{"formula": "In3GaAs2NSb", "sg": "Cm", "xc": "DFT (PBEsol)", "remark": "doubtful: the cell and its end members may not have kept one structure", "mixing enthalpy with respect to Cm In3GaAs3Sb and Cm In3GaN3Sb [meV per atom]": 114.8}